First-principles data

With HSE06, we obtain for Y on Ti's site in amorphous TiO2 (remark: this method failed its lab check; a learned potential made the glass) a σ of ε(0/-1) − E_VBM over sites of 0.09 eV.

Calculations on an Al atom occupying an Y site (AlY) in glassy Y₂O₃ with HSE06 (remark: this method failed its lab check; a learned potential made the glass; the carrier often lies away from the defect) yield a σ of ε(+1/0) − E_VBM over sites of 0.32 eV and a σ of ε(0/-1) − E_VBM over sites of 0.23 eV.

Calculations on an As atom occupying an Al site (AsAl) in glassy Al₂SiO₅ with HSE06 (remark: this method failed its lab check; a learned potential made the glass; HSE06 spreads holes too much in silica) yield a σ of ε(+2/+1) − E_VBM over sites of 0.54 eV, a σ of ε(+1/0) − E_VBM over sites of 0.67 eV, a σ of ε(0/-1) − E_VBM over sites of 0.40 eV and a σ of ε(+2/0) − E_VBM over sites of 0.55 eV.

With HSE06, we obtain for a vanadium atom occupying an Al site in glassy Al₂O₃ (remark: this method failed its lab check; a learned potential made the glass) a σ of ε(+2/+1) − E_VBM over sites of 0.47 eV, a σ of ε(+1/0) − E_VBM over sites of 0.50 eV and a σ of ε(0/-1) − E_VBM over sites of 0.32 eV.